According to transition-state theory on HSE06-D3(BJ)//r²SCAN+rVV10, the reaction O-[C6H11]* + MoO2Cl2 → O-MoOCl2(O[C6H11])* at a full inhibitor layer of 3-hexyne (bound by hexyne + H* → C6H11*; 2.8 per nm²) on wurtzite CoO(0001) with 5.7 bridging OH per nm² (a model of native cobalt oxide) (at a gas pressure of 10 Pa, in a 1.40 nm² simulation cell) (remark: not checked against measurements; an unconfirmed saddle; its electronic state is in doubt; the product can fall back, so it assumes a further step that takes 1 s; with estimated vibrations) has a log10(r$_{net}$ / s⁻¹) per site at 250 °C, competing reactions neglected of -11.3, a log10(r$_{net}$ / s⁻¹) per site at 400 °C, competing reactions neglected of -11.3 and a log10(r$_{net}$ / s⁻¹) per site at 550 °C, competing reactions neglected of -11.6. According to r²SCAN+rVV10, tricarbonyl(1,3-cyclohexadiene)ruthenium adsorbed on bare cubic TaN(100), distorted (1.54 nm² cell) (remark: a structure isn't fully relaxed; the ideal slab's distortion is peculiar to this cell) has a dipole moment change per cell upon adsorption (positive end outward = positive) of -0.22 e Å, a work function change upon adsorption of 0.17 eV, a zero-point vibrational energy correction to E$_{ads}$ of -0.01 eV and an entropy change on adsorption (harmonic approximation, 250 °C, 1 bar) of -268 J/(mol K). According to rev-vdW-DF2//r²SCAN+rVV10, the reaction Ru(tmm)(CO)3 → C7H5O3Ru* + H* (by C-H scission; Ru(tmm)(CO)3 = tricarbonyl(trimethylenemethane)ruthenium) at a full inhibitor layer of aniline (bound by aniline → C6H6N* + ½ H2; 3.0 per nm²), less one molecule per cell, on bare Rh(111) (0.99 nm² cell) (remark: not checked against measurements; its electronic state is in doubt; r2SCAN+rVV10's magnetism here may be an artefact) has an apparent barrier (transition state vs. separated reactants) of 0.12 eV, a barrier height measured from the adsorbed state of 0.76 eV, a TS energy on the inhibited surface relative to that on the uninhibited surface, each at its best site of 2.99 eV and a ΔE$_{rxn}$ (separated reactants → adsorbed products) of -0.52 eV. At the transition-state theory on rev-vdW-DF2//r²SCAN+rVV10 level, the reaction RuH(dmpd)* + H2 → RuH2* + Hdmpd on Si(100)-(2×1), with one H on each dimer atom, carrying the product of Si-H* + Ru(dmpd)2 → Si-Ru(dmpd)* + Hdmpd (with further changes of bonds) (at a gas pressure of 10 Pa, in a 1.18 nm² simulation cell) (remark: not checked against measurements; other bonds change too; the precursor's own reaction is doubtful) shows an Arrhenius desorption energy E$_{des}$ of the gaseous product, T = 250 °C of 1.62 eV and a lg(k$_{des}$/s⁻¹) for gaseous product desorption, T = 250 °C of 4.2. At the HSE06-D3(BJ)//r²SCAN+rVV10 level, the reaction O-H* + MoO2Cl2 → O-MoO2Cl* + HCl at a full inhibitor layer of (dimethylamino)dimethyl(octyl)silane (bound by SiMe2(nOct)(NMe2) + H* → SiC10H23* + C2H7N; 2.7 per nm²), less one molecule per cell, on amorphous Al$_{2}$O$_{3}$ surface bearing 7.2 OH groups per nm² (supercell area of 1.11 nm²) (remark: not checked against measurements; one patch of a glass that a learned potential made; the slab has a lower form; the top may be a constrained point on the way into the layer) shows an apparent barrier (transition state vs. separated reactants) of -0.51 eV. According to transition-state theory on r²SCAN+rVV10, MoF6 adsorbed on bare Ru(10$\bar{1}$0) surface (at a gas pressure of 10 Pa, in a 0.92 nm² simulation cell) (remark: r2SCAN+rVV10's magnetism here may be an artefact) has a log10 θ$_{eq}$ of the intact molecule at 250 °C, neglecting reactions of 0.0. At the transition-state theory on rev-vdW-DF2//r²SCAN+rVV10 level, bis(acetylacetonato)dioxomolybdenum adsorbed on a full inhibitor layer of aniline (bound by aniline → C6H6N* + ½ H2; 4.5 per nm²), less one molecule per cell, on bare TiN(100) surface (supercell area of 1.78 nm²) (remark: not checked against measurements; it binds more strongly between the inhibitors; its electronic state is in doubt; rates may be too high at low temperature; with estimated vibrations) shows an Arrhenius activation energy of molecular desorption at 250 °C of 0.65 eV, a log10 of the molecular desorption rate constant in s⁻¹ at 150 °C of 10.8 and a log10 of the molecular desorption rate constant in s⁻¹ at 250 °C of 12.3. At the r²SCAN+rVV10 level, the reaction Mo(CO)6 → Mo(CO)5* + CO* on adsorbate-free (010) face of NiSi (Miller indices referred to the Pnma cell with b shortest) (supercell area of 1.13 nm²) (remark: not checked against measurements; the slab has a lower form) shows a ΔE$_{rxn}$ (separated reactants → adsorbed products) of -2.14 eV. At the optB88-vdW//r²SCAN+rVV10 level, the reaction Ru(EtCp)2 → Ru(EtCp)* + EtCp* (Ru(EtCp)2 = bis(ethylcyclopentadienyl)ruthenium) on (0001)-oriented wurtzite ZnO with a hydroxyl-terminated surface carrying 5.6 bridged OH groups/nm² (supercell area of 1.08 nm²) (remark: r2SCAN+rVV10 missed its lab check on barriers; crowded by its periodic images; the polar slab has an unscreened field; the saddle covers only part of the step) shows a barrier height measured from the adsorbed state of 1.54 eV and an apparent barrier (transition state vs. separated reactants) of 0.34 eV. At the r²SCAN+rVV10 level, tricarbonyl(trimethylenemethane)ruthenium adsorbed on a full inhibitor layer of (dimethylamino)trimethylsilane (bound by SiMe3(NMe2) + H* → SiC3H9* + C2H7N; 3.1 per nm²), less one molecule per cell, on ($\bar{1}$11) facet of monoclinic HfO$_{2}$ bearing 2.3 terminal and 2.3 bridging hydroxyl (OH) groups per square nanometer (supercell area of 1.31 nm²) (remark: not checked against measurements; the reference layer relaxed to a lower form) shows an E$_{ads}$ of the molecule (negative = bound) of -0.66 eV. According to transition-state theory on optB88-vdW//r²SCAN+rVV10, the reaction RuO4 → RuO4* (between the inhibitors) at a full inhibitor layer of thiophene (bound by thiophene → C4H3S* + ½ H2; 4.7 per nm²) on bare Cu(111) (1.48 nm² cell, gas at 10 Pa) (remark: not checked against measurements; from a constrained structure, not a true saddle; the adsorbed precursor is ionized, so this holds only at about one per cell; the inhibitors move aside, over an unknown barrier; the top may be a constrained point on the way into the layer; with estimated vibrations) has an activation energy for reaction out of the adsorbed state from the Arrhenius equation at 250 °C of 0.49 eV and a log10 of the rate constant from the adsorbed state in s⁻¹ at 250 °C of 7.1. At the transition-state theory on r²SCAN+rVV10 level, the reaction Hf(NMe2)4 → C8H23HfN4* + H* (by C-H scission; Hf(NMe2)4 = tetrakis(dimethylamido)hafnium) at a full inhibitor layer of butanethiol (bound by BuSH → C4H9S* + ½ H2; 6.5 per nm²) on bare NiAl(110) surface (at a gas pressure of 10 Pa, in a 0.92 nm² simulation cell) (remark: not checked against measurements; a surface atom is drawn up, over an unknown barrier; crowded by its periodic images; from a constrained structure, not a true saddle; the final products' energy is unknown; the inhibitors move aside, over an unknown barrier; with estimated vibrations) shows a log10(r$_{net}$ / s⁻¹) per site at 150 °C, competing reactions neglected of -81.4, a log10(r$_{net}$ / s⁻¹) per site at 250 °C, competing reactions neglected of -67.1 and a log10(r$_{net}$ / s⁻¹) per site at 350 °C, competing reactions neglected of -57.4. At the transition-state theory on rev-vdW-DF2//r²SCAN+rVV10 level, H2 adsorbed on a full inhibitor layer of bis(dimethylamino)dimethylsilane (bound by SiMe2(NMe2)2 + H* → SiC4H12N* + C2H7N; 2.0 per nm²) on amorphous MoO$_{3}$ with 4.1 OH/nm² (model of the native oxide on Mo) (at a gas pressure of 10 Pa, in a 1.46 nm² simulation cell) (remark: r2SCAN+rVV10 missed its lab check on layers' densities and losses; one patch of a glass that a learned potential made) shows a log10 θ$_{eq}$ of the intact molecule at 250 °C, neglecting reactions of -7.6. According to transition-state theory on r²SCAN+rVV10, the reaction Hf(NMe2)4 → Hf(NMe2)3* + NMe2* (Hf(NMe2)4 = tetrakis(dimethylamido)hafnium) at a full inhibitor layer of pinacolborane (bound by HBpin → BC6H12O2* + ½ H2; 2.7 per nm²) on bare W(110) surface (at a gas pressure of 10 Pa, in a 1.48 nm² simulation cell) (remark: not checked against measurements; from a constrained structure, not a true saddle; the inhibitors move aside, over an unknown barrier; with estimated vibrations) has a base-10 logarithm of the Arrhenius A factor for reaction from the adsorbed precursor state in s⁻¹ at 250 °C of 8.2 and a log10 of the rate constant from the adsorbed state in s⁻¹ at 250 °C of -36.2. According to r²SCAN+rVV10, HfCl4 adsorbed on (3 OH + 1 H$_{2}$O) per 4 top Ga atoms on GaN(0001) (supercell area of 1.05 nm²) (remark: includes a surface proton's move; the polar slab has an unscreened field; the slab has a lower form) has a dipole moment change per cell upon adsorption (positive end outward = positive) of -1.12 e Å, a zero-point vibrational energy correction to E$_{ads}$ of 0.07 eV and an entropy change on adsorption (harmonic approximation, 250 °C, 1 bar) of -210 J/(mol K). At the transition-state theory on r²SCAN+rVV10 level, the reaction C2H5S* → C2H5* + S* at a full inhibitor layer of diethyl disulfide (bound by Et2S2 → 2 C2H5S*; 2.6 per nm²) on bare Mo(110) surface (supercell area of 1.54 nm²) (remark: this method missed its lab check on layers' densities and losses; the products may lie far above their lowest places; with estimated vibrations) shows a base-10 logarithm of the reverse rate coefficient in s⁻¹ at 250 °C of 1.2. According to transition-state theory on HSE06-D3(BJ)//r²SCAN+rVV10, the reaction Mo(CO)2(NO)* + H2 → Mo(CO)(NO)(H2)* + CO on amorphous TiO2 with 4.1 OH per nm², carrying the product of O-H* + Mo(MeCp)(CO)2(NO) → O-Mo(CO)2(NO)* + MeCpH (at a gas pressure of 10 Pa, in a 1.46 nm² simulation cell) (remark: not checked against measurements; one patch of a glass that a learned potential made; with estimated vibrations) has a log10 of the rate constant from the adsorbed state in s⁻¹ at 250 °C of -5.3. According to HSE06-D3(BJ)//r²SCAN+rVV10, the reaction Co(CO)3(NO) → Co(CO)2(NO)* + CO at a full inhibitor layer of (dimethylamino)trimethylsilane (bound by SiMe3(NMe2) + H* → SiC3H9* + C2H7N; 0.7 per nm²) on methylated amorphous SiO$_{2}$ with 2.8 × 10¹⁴ Si-CH$_{3}$/cm² and 1.4 × 10¹⁴ OH/cm² (SiOCH model) (supercell area of 1.45 nm²) (remark: not checked against measurements; its electronic state is in doubt; one patch of a glass that a learned potential made; the slab may have a lower form) has a ΔE$_{rxn}$ (separated reactants → adsorbed products) of 0.69 eV and an overall reaction energy, separated reactants to separated products of 0.87 eV. At the r²SCAN+rVV10 level, bis(ethylcyclopentadienyl)ruthenium adsorbed on a full inhibitor layer of aniline (bound by aniline + OH* → C6H6N* + H2O; 3.8 per nm²) on OH-terminated disordered RuO$_{2}$ layer on Ru(0001) at 3.8 OH/nm², modelling native ruthenium oxide (supercell area of 1.57 nm²) (remark: one patch of a glass that a learned potential made) shows a min. d(H···H) between adsorbate and inhibitor of 2.24 Å, a height of the precursor Ru atom above the topmost heavy atom of the undisturbed layer of 2.1 Å and a net Bader charge on the adsorbed molecule of 0.00 e. According to r²SCAN+rVV10, the reaction O-H* + Hf(MeCp)2Me(OMe) → O-Hf(MeCp)2(OMe)* + CH4 (Hf(MeCp)2Me(OMe) = methoxo(methyl)bis(methylcyclopentadienyl)hafnium) on amorphous InGaZnO4 with 6.9 OH per nm² (1.16 nm² cell) (remark: one patch of a glass that a learned potential made; the slab has a lower form) has a d$_{TS}$(H–C) of the bond formed in the reaction of 1.50 Å, a d$_{TS}$(Hf–O) of the bond formed in the reaction of 2.19 Å, a d$_{TS}$(O–H) of the bond cleaved in the reaction of 1.13 Å, a d$_{TS}$(Hf–C) of the bond cleaved in the reaction of 2.51 Å and a lower limit on the imaginary-mode wavenumber at the TS of 675 cm-1. At the transition-state theory on r²SCAN+rVV10 level, tetrakis(dimethylamido)hafnium adsorbed on a full inhibitor layer of ethanol (bound by EtOH → C2H5O* + H*; 5.1 per nm²) on pristine C54-TiSi$_{2}$(001) (at a gas pressure of 10 Pa, in a 1.57 nm² simulation cell) (remark: not checked against measurements; the slab has a lower form; with estimated vibrations) shows a log10 θ$_{eq}$ of the intact molecule at 250 °C, neglecting reactions of -10.2. At the optB88-vdW//r²SCAN+rVV10 level, SiH3Cl adsorbed on Si0.5Ge0.5(100)-(2×1), with one Cl on each dimer atom (1.22 nm² cell) (remark: not checked against measurements; one random arrangement of the alloy) shows an E$_{ads}$ of the molecule (negative = bound) of -0.27 eV. At the transition-state theory on r²SCAN+rVV10 level, H2 adsorbed on amorphous WO3 with 4.1 OH per nm² (a model of tungsten's native oxide), carrying the product of O-H* + Ru(EtCp)(NC4H4) → O-Ru(EtCp)* + pyrrole (at a gas pressure of 10 Pa, in a 1.46 nm² simulation cell) (remark: not checked against measurements; includes a rearrangement of the surface; one patch of a glass that a learned potential made; the reference surface relaxed to a lower form) shows a log10 θ$_{eq}$ of the intact molecule at 250 °C, neglecting reactions of -6.6. At the transition-state theory on optB88-vdW//r²SCAN+rVV10 level, the reaction Si-H* + Ru(tmm)(CO)3 → Si-Ru(CO)3(tmm·H)* (Ru(tmm)(CO)3 = tricarbonyl(trimethylenemethane)ruthenium) on 4H-SiC(0001), with one H on each top Si atom (0.98 nm² cell, gas at 10 Pa) (remark: r2SCAN+rVV10 missed its lab check on sticking probabilities; on the hexagonally stacked one of this polytype's two terraces; the product can fall back, so it assumes a further step that takes 1 s; with estimated vibrations) shows a log10(r$_{net}$ / s⁻¹) per site at 150 °C, competing reactions neglected of -20.2, a log10(r$_{net}$ / s⁻¹) per site at 250 °C, competing reactions neglected of -16.4, a log10(r$_{net}$ / s⁻¹) per site at 350 °C, competing reactions neglected of -13.8 and a log10(r$_{net}$ / s⁻¹) per site at 450 °C, competing reactions neglected of -13.0.